Within r²SCAN+rVV10, an unsupported 8-cation-layer (111) slab cleaved from ferroelectric o-ZrO<sub>2</sub> (Pca21) (c as the polar axis, uptake of 4 H<sub>2</sub>O per surface in a 46 Å² cell) (remark: not checked against measurements) is found to have a spacing between cation layers 7 and 8 (counted from the polarization's positive face) of 2.970 Å.
Within r²SCAN+rVV10, an unsupported 8-cation-layer (101) slab cleaved from ferroelectric o-Hf<sub>0.5</sub>Zr<sub>0.5</sub>O<sub>2</sub> (Pca21) (1×2 slab, polar along c, layer-by-layer Hf/Zr ordering, each 74 Å² cell carrying 3 added OH⁻ on its positive face and as many H⁺ on its negative face) (remark: not checked against measurements) is found to have a spacing between cation layers 7 and 8 (counted from the polarization's positive face) of 1.683 Å.